Calculated properties

calcium scandium antimonide CaScSb2 [I4/mmm, no. 139], +2.4% (001) biaxial strain; DFT (r2SCAN); (001) out-of-plane strain: -1.198 %